DFT results

## Tl2YBiSe4 in P2/m
r²SCAN + spin-orbit coupling results
r2SCAN band gap with spin-orbit coupling: 0.20 eV

## Y2AuIn in Amm2
r2SCAN results
C44: 17.7 GPa
C55: 50.4 GPa
C66: 62.8 GPa

## La2Co2Cu in Immm
r2SCAN results
EFG V_zz (La): 9.88 ×10²¹ V/m²
La-site field-gradient asymmetry parameter: 0.59
magnitude of C_Q(La): 49.2 MHz
highest La NQR frequency: 10.2 MHz
EFG V_zz (Co): -2.78 ×10²¹ V/m²
Co-site field-gradient asymmetry parameter: 0.50

## SrCa2ZnN in P4/mmm
r²SCAN+rVV10 results
solar absorptivity of the opaque material: 61 %
luminous transmittance T_lum for a 10 nm thin film: 56 %
spectral width of the indefinite-permittivity range: 0.00 eV
average interband contribution to Im(ε) in the 800–2500 nm range: 20

## Y3MnS6 in Cmc21
HSE06 results
theoretical smallest direct band-gap energy E_g,dir: 0.85 eV

## MgPa4O10 in I4/m
r2SCAN results
formation enthalpy: -3.7 eV per atom

## SrHfIr2Al in I-4m2
r2SCAN results
formation enthalpy: -0.8 eV per atom

## K2IrCl6 in Fm-3m
HSE06 results
theoretical band gap E_g: 0.9 eV